Compound  Symmetry  Case  Functional  Remark  Result
gas-phase reaction WCp2H2 + H2 → WCpH3 + CpH  -  -  ωB97M-V//PBE0-D3(BJ)  not checked against measurements; unsure, as CCSD(T) disagrees; a ground state's spin is unsure  reaction enthalpy at 298 K 324.5 kJ/mol; Gibbs free energy of reaction at 298 K and 1 bar 291 kJ/mol; Gibbs free energy of reaction at 500 K and 1 bar 269 kJ/mol; Gibbs free energy of reaction at 700 K and 1 bar 247 kJ/mol
bare RuAl(110)  -  C atom (bonded to H and 2 C, and to Ru of the surface; one of 4 alike) of intact adsorbed benzotriazole, coverage 1.00 per nm²  r2SCAN on r2SCAN+rVV10 geometries  -  Bader charge on C in the ground state -0.13 e; Bader charge of C with the core hole (hole charge included) -1.19 e; ΔN_Bader of the adsorbate (core-hole state minus ground state, overestimates charge transfer) 0.82; range of initial-state C 1s core-level shifts among like atoms (max − min) 0.24 eV
clean Si(001)-2×1, with its top three layers of Ge  -  reaction Si2H6(g) → Si2H5* + H* (dissociative adsorption) at the two atoms of one dimer (bare Ge and bare Ge), 2.36 nm² cell  r2SCAN+rVV10  -  TS distance between the Si and Ge atoms that become bonded 2.83 angstrom; TS distance between the H and Ge atoms that become bonded 1.60 angstrom; d(Si–H) at the TS (bond cleaved) 1.96 angstrom; lower bound on the magnitude of the imaginary frequency at the transition state 172 cm⁻¹
interfacial Th in the Ir(111)/Ti-TiN(111) coincidence interface (Ti-terminated TiN)  -  area per solute 1.02 nm², supercell with 16:13 surface cells, rotation angle 13.9°, in-plane strains in TiN of 0.8% and 0.8%  RPBE  not checked against measurements; an idealized interface, with no sites tried inside the TiN  ΔE_seg for the most stable segregation site, bulk Ir substitutional reference (negative = attractive) -0.63 eV
(010)-oriented monoclinic HfO₂ between two (001)-oriented TiN electrodes  -  N on O's site (2.1 Å into the monoclinic HfO2(010) from the electrode's outer plane; nearest its centre are N at 0.0 Å, Ti at 1.9 Å and Hf at 1.9 Å) in a stack  PBEsol on r2SCAN geometries  atoms' shifts narrowly missed their lab check; one small model of the interface; the stack has a lower, rebuilt form; includes a wider rearrangement of the stack; atoms move off their sites  Ti 2p ΔBE due to the defect (initial state, single atom, r = 1.9 Å from the defect centre) 0.09 eV; Hf 4f ΔBE due to the defect (initial state, single atom, r = 1.9 Å from the defect centre) -0.46 eV; Hf 4f ΔBE due to the defect (initial state, single atom, r = 2.1 Å from the defect centre) -0.22 eV; initial-state O 1s core-electron binding energy shift (ΔCEBE) induced by the defect on one atom lying 2.7 Å from its centre, the lower in value of 2 classes at that radius -0.75 eV; defect-induced O 1s core-level binding energy shift (initial-state approximation, single atom at 2.7 Å from the defect centre, higher-valued of 2 groups there) -0.34 eV; N 1s ΔBE due to the defect (initial state, single atom, r = 2.8 Å from the defect centre) 0.00 eV
wurtzite AlN with 8.33% Mg and 8.33% Ti on the cation sublattice  -  (0001) film, -1% biaxial strain, one Al₄₀Mg₄Ti₄N₄₈ SQS, single-domain  LDA  not checked against measurements  piezoelectric coefficient e33 1.77 C/m2; piezoelectric coefficient e31 -0.72 C/m2; piezoelectric coefficient e15 -0.38 C/m2; e31,f -1.39 C/m2
low-density amorphous InGaZnO₄ (5.24 g/cm³)  -  O atom (neighbours Ga at 1.90 Å (which has 4 O), Ga at 1.90 Å (5 O), Zn at 2.03 Å (5 O), Zn at 2.23 Å (4 O); 3.82 Å from the defect) at an O vacancy holding two H (charge 0; as two H on metals; the missing O was bonded to 2 In and 2 Zn; nearest metals In at 1.9 Å, In at 2.2 Å, Zn at 2.3 Å, Zn at 2.3 Å and Ga at 3.4 Å)  LAK on r2SCAN geometries  such values missed their lab check; a learned potential made the glass  NQCC C_Q for ¹⁷O 3.51 MHz; ηQ 0.65
wurtzite ZnO  P63mc  Li on Zn's site, net spin 1 μB at charge 0 and 0 μB at charge -1  HISS  this level is far from its measurements; such values missed their lab check  vertical emission energy for recombination of a conduction band electron with the defect in charge state 0 1.47 eV; vertical optical ionization energy, hole to the valence band, initial charge state 0 1.99 eV
gas-phase reaction TeH(NEt2) → Te + HNEt2  -  -  r2SCAN-D4//PBE0-D3(BJ)  not checked against measurements; the products need a change of spin  single-step enthalpy barrier at 298 K 118.8 kJ/mol
HfRh₃B  Pm-3m, no. 221  r2SCAN-relaxed structure  r2SCAN + Boltzmann transport with a constant mean free path  not checked against measurements; its Fermi surface is small, so slight doping could change this greatly; it has a gap, or nearly one, in some functional, so may be no metal  [ρ(B) − ρ(0)]/ρ(0) (orbital, B ⊥ J, mean of three axes, Bλ = 100 T nm) 4.6 %; [ρ(B) − ρ(0)]/ρ(0) (orbital, B ⊥ J, mean of three axes, Bλ = 1000 T nm) 240 %; longitudinal orbital MR ratio [ρ(B) − ρ(0)]/ρ(0) at Bℓ = 100 T nm, three-axis mean 0.12 %; longitudinal orbital MR ratio [ρ(B) − ρ(0)]/ρ(0) at Bℓ = 1000 T nm, three-axis mean 1.3 %
amorphous phase of In-Ga-Zn-O with 3:1:2 cation stoichiometry  -  Ga atom (neighbours O at 1.80, 1.85 and 1.87 Å; nearest metal Zn at 2.78 Å; 1.67 Å from the defect) with the most spin in its sphere at an O vacancy (charge +1; the missing O was bonded to 2 In and 1 Ga; nearest metals Ga at 1.7 Å, In at 2.2 Å, In at 2.4 Å, Ga at 3.2 Å and Zn at 3.4 Å)  HSE06 on r2SCAN geometries  a learned potential made the glass; it may ionize in a larger cell; this form is never the stable one in HSE06  local s spin magnetization inside the PAW sphere 0.065 electrons; p contribution to the atom's net spin in its projector augmented-wave (PAW) sphere 0.089 electrons; d-orbital spin population in the atom's PAW sphere 0.013 electrons
TaSi₂  P6₂22, no. 180  nickel-on-silicon substitution, rich limits from the elemental reference phases or the onset of spontaneous vacancy formation, neglecting secondary compound phases  PBEsol on r2SCAN geometries  not checked against measurements  solution energy of Ni under Ta-rich conditions, relative to bulk Ni -0.31 eV; solution energy of Ni under Si-rich conditions, relative to bulk Ni 0.57 eV
the gas-phase reaction CH3CH2OH + cyclo[CH2SiH2CH2SiH2] → CH3CH2OSiH2CH2SiH2CH3  -  second reactant: a molecular model of a carbosilane ring of two Si; surface modeled: a low-k organosilicate  PBE0-D3(BJ)//ωB97X-D3(BJ)  not checked against measurements  enthalpy of reaction at 298 K -172.8 kJ/mol
amorphous In-Ga mixed oxide with a molar In-to-Ga ratio of 1:1  -  O atom (neighbours Ga at 1.80 Å (which has 4 O), In at 2.14 Å (6 O), In at 2.22 Å (6 O)), no defects, quench #4  HSE06 ΔSCF on r2SCAN geometries  not checked against measurements; a learned potential made the glass  O 1s binding energy relative to the average for oxygen in the defect-free film -0.66 eV
reaction W(C6H6)2* + O* → W(cyclo[CCHCHCHCHCH])(C6H6)* + OH* on W(110)  -  -  optB88-vdW//rev-vdW-DF2  the same calculation in rev-vdW-DF2 missed its lab check  activation energy relative to the separately adsorbed reactants 1.35 eV
bare C54-TiSi2(001)  -  full inhibitor layer of butylphosphonic acid (bound by BuPO3H2 → PC4H10O3* + H*), 1.57 nm² cell, 3.8 molecules per nm²  optB88-vdW//r2SCAN+rVV10  r2SCAN+rVV10 missed its lab check on layers' densities and losses; sensitive to the site; the slab has a lower form  mean reaction energy per molecule -3.17 eV; adsorption reaction energy of the weakest-bound molecule in the layer (negative = exothermic) -2.54 eV
amorphous Ga-Zn mixed oxide with a molar Ga-to-Zn ratio of 1:1  -  Zn atom (bonded to 3 O; to 4 O without the defect; 2.58 Å from the defect) at an O vacancy holding two H (charge +2; as one H on metal and a hydroxyl; the missing O was bonded to 2 Ga and 2 Zn; nearest metals Ga at 1.8 Å, Zn at 2.6 Å, Zn at 2.9 Å, Ga at 3.0 Å and Zn at 3.1 Å)  r2SCAN  such values missed their lab check; a learned potential made the glass  C_Q (e²qQ/h) of ⁶⁷Zn 51.4 MHz; ηQ 0.15
pair of neutral B and Cl atoms in vacuum  -  most stable electronic state found within the spin-unrestricted approach  scalar-relativistic r2SCAN  -  excess of α over β electrons at an interatomic distance of 1.3 Å 0.00; excess of α over β electrons at an interatomic distance of 1.4 Å 0.00
gaseous TaCl(OH)  -  name: chloro(hydroxo)tantalum  ωB97X-D3(BJ)  a ground state's spin is unsure  q_Hirshfeld(Ta) 0.37 e; q_Hirshfeld(Cl) -0.23 e; OH group charge (Hirshfeld) -0.15 e; Hirshfeld spin density on Ta 2.95; Hirshfeld spin density on Cl 0.03; unpaired spin population on the hydroxyl ligand from Hirshfeld analysis 0.02
NH₃ + Si(OH)(SiH₃)₃ → Si(OH)(NH₂)(SiH₃)₂ + SiH₄ (in water)  -  in pure water, 1 M undissociated molecules, continuum solvation only  LC-ωPBE-D3(BJ)/SMD//B3LYP-D4  checked against only a few measurements  reaction Gibbs energy ΔrG at 25 °C -49.7 kJ/mol
nitrogen substituting for sulfur in a free-standing black-phosphorus-like puckered GeS monolayer  -  -  dielectric-dependent range-separated hybrid r2SCAN  such values missed their lab check  (+/0) thermodynamic transition level above the valence band edge 0.59 eV; donor ionization energy (+/0) 2.87 eV; defect level ε(+1/0) with respect to the vacuum level -5.55 eV; acceptor ionization energy (0/−) 1.46 eV; (0/−) thermodynamic transition level below the conduction band edge 2.00 eV; defect level ε(0/-1) with respect to the vacuum level -4.69 eV
CH₂NH₂/Rh(111)  -  -  rev-vdW-DF2  this method missed its lab check  formation energy relative to CH₄(g), NH₃(g) and H₂(g) 0.11 eV
Pd₂Zn  Pnma, no. 62  crystal structure from r2SCAN, cell edges b, a, c in order of increasing length  r2SCAN + spin-orbit coupling  -  product of bulk resistivity and electron mean free path for current along a, with constant mean free path 14.3 ×10⁻¹⁶ Ω m²; b-axis ρ₀λ figure of merit in the constant-mean-free-path approximation 27.0 ×10⁻¹⁶ Ω m²; product of bulk resistivity and electron mean free path for current along c, with constant mean free path 15.2 ×10⁻¹⁶ Ω m²; ρ0λ from the directionally averaged conductivity in the constant-mean-free-path approximation 17.4 ×10⁻¹⁶ Ω m²
clean ruthenium (0001) surface  -  reaction [C5H6O2]H* + Hf(NEtMe)4 → [C5H6O2]Hf(NEtMe)3* + HNEtMe (Hf(NEtMe)4 = tetrakis(ethylmethylamido)hafnium) at a full inhibitor layer of acetylacetone (enol) (bound by Hacac → C5H7O2* + ½ H2; 2.5 per nm²), surface cell area 1.57 nm²  r2SCAN+rVV10  not checked against measurements  ΔE, separated reactants → adsorbed products -1.55 eV; reaction energy between isolated reactants and isolated products -0.80 eV
Ir(CO)₂ dissociation into Ir(CO) and CO on the Si-terminated (011) surface of IrSi (lattice axes b < a < c)  -  -  harmonic transition-state theory on RPBE//rev-vdW-DF2  the barrier may be too low, as DFT didn't follow the whole path  log10 of the forward rate constant in s⁻¹ at 200 °C -0.5; log10 of the forward rate constant in s⁻¹ at 300 °C 1.7; log10 of the forward rate constant in s⁻¹ at 400 °C 3.2; lg(k_rev/s⁻¹) at 300 °C, site-normalised, unit coverages 6.8
gaseous Ni(OMe)⁺  -  triplet, cation of: methoxonickel  r2SCAN-D4//ωB97X-D3(BJ)  the singlet is spin-contaminated, so the true gap is probably about twice this  electronic energy of the singlet state with respect to the triplet state 0.46 eV
aqueous cleavage of the Si-H bond of Si(SiH3)3-H (a cluster model of silicon) by water (helped by ethylenediamine)  -  3 additional explicit water molecules, 1 M etchant, associative mechanism  ωB97M-V/SMD//B3LYP-D4  this method missed its lab check  effective activation Gibbs energy at 25 °C (maximum rise above the lowest preceding minimum, reactants included) 90.5 kJ/mol; common logarithm of the transition-state theory (TST) rate per bond per second in 1 molar etchant at 25 °C -3.1; log_10 of the second-order transition-state theory rate constant per bond in M⁻¹ s⁻¹ (25 °C, dilute limit) -3.1
amorphous SiO₂ with a surface OH density of 4.1 nm⁻²  -  Si atom (in a molecule with no bond to the surface; bonded to 2 H and 2 N) of intact adsorbed SiH2(NHtBu)2, 0.69 nm⁻² coverage  r2SCAN ΔSCF on r2SCAN+rVV10 geometries  not checked against measurements; one small patch, and a learned potential made the glass; the surface is metastable, as it has a lower form  core-level Si 2p3/2 binding-energy shift (relative to Si bonded to 2 H and 2 N in gaseous SiH2(NHtBu)2) 0.15 eV; initial-state part of the Si 2p3/2 shift (relative to Si bonded to 2 H and 2 N in gaseous SiH2(NHtBu)2) 0.90 eV; final-state (screening) part of the Si 2p3/2 shift (relative to Si bonded to 2 H and 2 N in gaseous SiH2(NHtBu)2) -0.75 eV
H-terminated Si(110) (one H per surface Si atom)  -  etch step (*Si)(*SiH)2SiH + H2(g) → (*SiH)2SiH2 + *SiH (H2 breaking the Si-Si back bond), cell area 1.25 nm²  HSE06-D3(BJ)//r2SCAN+rVV10 with a ωB97M-V cluster correction  not checked against measurements  adsorption energy of the pre-reaction complex (negative if exothermic) -0.04 eV; reaction energy ΔEr (product relative to isolated reactants) 0.34 eV
gaseous Mo(CH3CH(CH3)O)Cl3  -  -  ωB97X-D3(BJ)  -  permanent dipole moment 4.53 D
Os  P6₃/mmc, no. 194  freestanding [2-1-10]-oriented nanowire, 1.23 nm in diameter,, 23-atom repeat unit, axial transport at 300 K  PBEsol + non-self-consistent spin-orbit coupling on rescaled r2SCAN geometries  not checked against measurements; functionals differ widely on its moments; its moments gain little, and may vanish with more k-points  ballistic conductance G with a rigid -0.2 eV shift of the Fermi level 20.5 G₀; ballistic conductance G with a rigid -0.1 eV shift of the Fermi level 20.0 G₀; ballistic conductance G with a rigid +0.1 eV shift of the Fermi level 19.2 G₀; ballistic conductance G with a rigid +0.2 eV shift of the Fermi level 19.2 G₀
β-Si3N4(0001) with 6.0 NH2 and 6.0 NH per nm²  -  band of the N-H stretch of hydrogen-bonded NH2 bonded to Si (one mode per cell) at the reacting site after the step N-H* + Hf(NMe2)4 → N-Hf(NMe2)3* + HNMe2, 1.5 nm² cell  r2SCAN+rVV10  the product may have lower forms  mean length of the bonds involved in the stretch 1.019 angstrom; bond-projected interatomic force constant in Cartesian coordinates 38.5 eV/Å²; H···N hydrogen bond distance 2.14 angstrom